amorphous In-Zn-O with In:Zn = 1:3, O atom (neighbours Zn at 1.93 Å (which has 4 O), Zn at 1.94 Å (4 O), Zn at 1.94 Å (4 O), In at 2.26 Å (6 O)), no defects, quench #5, broadening = 1 eV, energy calibrated to expt. ZnO peak by LAK with a full core hole on r²SCAN geometries (remark: such values missed their lab check; a learned potential made the glass) => rising-edge energy at 0.25 Mb in the O K-edge absorption spectrum 531.90 eV, center of mass of the O K-edge XAS spectrum between 528 and 548 eV 538.75 eV, O K-edge NEXAFS peak position (1st of 3) 533.3 eV, position of the 2nd of 3 oxygen K-edge absorption peaks 538.2 eV, O K-edge photoabsorption peak location (no. 3 of 3) 541.6 eV
bixbyite indium(III) oxide (Ia3̄, No. 206), Mg–Mo complex (Mg_{In}–Mo_{In}), net charge +1, electron spin 1/2, host In sites with 6 bonds to O averaging 2.18 Å and 6 averaging 2.19 Å, symmetry close to C1 by r²SCAN on HSE06 geometries => total spin population on the In atoms 0.04 electrons, total spin population on the Mg atoms 0.00 electrons, total spin population on the Mo atoms 0.80 electrons, total spin population on the O atoms 0.16 electrons
adsorbate-free amorphous InGaZnO₄, band of the Ga-C stretch of CH3 bonded to Ga (one mode per cell) at the reacting site after the step AlMe2* → AlMe* + Me* (earlier: AlMe3 monomer dissociates at its bond to Me), in-plane cell area of 1.2 nm² by r²SCAN+rVV10 (remark: not checked against measurements; one small patch, and a learned potential made the glass; the product may have lower forms) => IIR per cell (E ⊥ surface) 4.3 km/mol
transition state of the gas-phase ligand exchange Ni(Me-amd)2 + AlH3 → NiH(Me-amd) + AlH2(Me-amd), triplet path, step 2 of 2; Me-amd: N,N'-dimethylacetamidinate by ωB97X-D3(BJ) => r_Al–N (bond formed during the reaction) 1.93 Å, MBO(Al–N) for the bond formed during the reaction 1.03
initially bare amorphous HfO2, then modified (added HF: 15.1 per nm²), recoil ejection of HfF3 from the surface, kick along the outward normal to the group HfF3 as a whole, which has 3 Hf-F bonds to the surface and whose Hf lies 1.54 Å below the highest atom, 1.19 nm² cell at 0 K, one trajectory after a recoil of 14.88 eV, the departing fragment being the kicked atoms with any ligands that hung on them, less any that have broken away by r²SCAN molecular dynamics (remark: may be off, as the trajectory didn't conserve energy well; a learned potential made the glass) => surface-ward force on the departing fragment at 131.8 fs 3.05 eV/Å, surface-ward force on the departing fragment at 154.3 fs 1.73 eV/Å, surface-ward force on the departing fragment at 178.3 fs -0.58 eV/Å, surface-ward force on the departing fragment at 200.8 fs 3.25 eV/Å
A-type lanthana, Si–H complex (Si_{La}–Hᵢ), charge +1, spin 1/2, about C1 symmetry, nucleus: O with 4 La at 2.32 to 2.43 Å, 4.6 Å from the atom with the most spin by HSE (remark: this charge is never the stable one; probably depends on the cell's size) => ¹⁷O HFC principal value Aii (lowest in magnitude) 1.55 MHz, principal component of A(¹⁷O) with the second-largest magnitude 1.83 MHz, largest-magnitude principal value of the ¹⁷O hyperfine tensor -11.0 MHz, core-polarization contribution to the ¹⁷O isotropic hyperfine coupling constant 2.99 MHz
reaction Rh(EtCp)(cod)* + O* → Rh(cyclo[CCH2CH2CHCHCH2CH2CH])(EtCp)* + OH* on Rh(211) precovered with 7.9 O per nm², 1.78 nm² cell, cod: 1,5-cyclooctadiene by rev-vdW-DF2 (remark: this method missed its lab check on clean surfaces' barriers; the layer rearranges into a higher form than its reference, and a lower one may exist; the barrier may be too high, as the path starts above the reactants' lowest state; the surface itself rearranges) => reaction barrier referenced to the separately adsorbed reactants 1.71 eV
bare InAs(110) surface, band of the symmetric C-H stretch of CH3 bonded to N (one mode per cell) at the reacting site after the step SiMe3(NMe2) → SiMe3* + NMe2*, in-plane cell area of 1.6 nm² by r²SCAN+rVV10 (remark: the product may have lower forms) => d_avg of the bonds involved in the stretching mode 1.105 Å, bond-projected interatomic force constant in Cartesian coordinates 26.0 eV/Å²
one Cl atom on free-standing graphene with a divacancy whose 4 rim atoms are replaced by N and O in turn by transition-state theory on HSE06-D3(BJ) on r²SCAN+rVV10 geometries (remark: not checked against measurements; bonds of the sheet break open; the atom probably desorbs more easily than it passes; rough, by a factor of ten or more; no tunnelling) => common logarithm of the rate per second of passage over the barrier through the sheet, from where it lands, at 25 °C -36.6, common logarithm of the rate per second of passage over the barrier through the sheet, from where it lands, at 400 °C -9.4
pristine Cu(110), surface Cu atom (bonded to H and 7 Cu; level with the adsorbate-free surface's top heavy atom; one of 2 alike) beside the adsorbed product of the step N2H4 → NHNH2* + H* (N2H4 dissociates at a bond to H), areal coverage of 0.93 per square nanometer by r²SCAN on r²SCAN+rVV10 geometries (remark: the product may have lower forms) => ground-state partial charge on Cu from Bader analysis 0.08 e, Bader charge of Cu with the core hole (hole charge included) 0.53 e
HfO₂ in the tetragonal P42/nmc phase with 6.25% yttrium and 3.12% tungsten substitution on the cation sublattice, no applied stress, one SQS realization with cell contents Hf₂₉Y₂WO₆₄ by r²SCAN+rVV10 => mean Y charge state from Bader partitioning, positive for electron loss 2.27 e, mean Hf charge state from Bader partitioning, positive for electron loss 2.74 e, mean W charge state from Bader partitioning, positive for electron loss 3.10 e, mean O charge state from Bader partitioning, positive for electron loss -1.36 e
4H-SiC (P63mc), Sn on C's site, 4H polytype, hexagonal (h) C site, charge +1, 1 unpaired electron by r²SCAN + T-matrix (remark: not checked against measurements; the defect's scattering is probably a little low; a charged defect's resonance can depend on the cell's size; leaves out scattering by the defect's spin or reorientation; rough, as its electronic state depends on the k-points) => lowest resonance frequency in phonon scattering from the phase shifts, including broad resonances 3.6 THz